DFT results

bare α-Al2O3(0001), intact adsorbed NH3, coverage 0.73 per nm² by r2SCAN on r2SCAN+rVV10 geometries => adsorbate-induced vacuum level shift relative to the adsorbate-free surface -0.81 eV
SiO$_{2}$(101) (α-cristobalite, single SiOH: 4.9 nm⁻²), adsorbed product of the step O-SiMe2(NMe2)* + O3 → O-SiMe(NMe2)(CH2-OOOH)* (earlier: SiMe2(NMe2)2 binds at O-H and loses NMe2 as HNMe2), adsorbate coverage of 0.61 per nm² by r2SCAN on r2SCAN+rVV10 geometries (remark: the product may have lower forms) => adsorbate-induced vacuum level shift relative to the adsorbate-free surface -0.53 eV
amorphous HfO2 with 6.7 OH per nm², intact adsorbed pyridine, coverage 0.84 per nm² by r2SCAN on r2SCAN+rVV10 geometries (remark: one small patch, and a learned potential made the glass) => adsorbate-induced vacuum level shift relative to the adsorbate-free surface -0.40 eV
Si(100)-(2×1), with one NH2 and one H on each dimer, and every NH2 on the same side of the row, reacted acetylacetone (enol) (inserted into a surface Si-Si bond), coverage 0.85 per nm² by r2SCAN on r2SCAN+rVV10 geometries (remark: other products may be lower) => adsorbate-induced vacuum level shift relative to the adsorbate-free surface 0.01 eV